Calculated properties

[vdW-DF2] N adatom on clean TaC(100), surface coverage 0.78 /nm²: shortest bond from adsorbate N to surface C = 1.30 Å